ordered Ti5Ta0.5Nb0.5 in C2/m, +3.6% biaxial strain in the (001) plane by r2SCAN+rVV10 → near-Fermi-level density of states (DOS, window half-width ≈ 0.4 eV) 1.548 states/eV per atom, E(ε) − E(0) 7.682 meV per atom, average of the two in-plane principal stresses (tension taken as positive) 2.170 GPa
Y6AsS4 in Cmcm, on the lattice of Sc6AsS4 by DFT-PBEsol → near-Fermi-level density of states (DOS, window half-width ≈ 0.4 eV) 0.507 states/eV per atom, isotropic shear modulus μ (Hill approximation) 62.65 GPa, isotropic Young's modulus in the Voigt–Reuss–Hill (VRH) scheme 169.2 GPa, Poisson's ratio (Hill) 0.350, longitudinal sound velocity vl (polycrystalline) 6.625 km/s, aggregate shear-wave velocity VS 3.180 km/s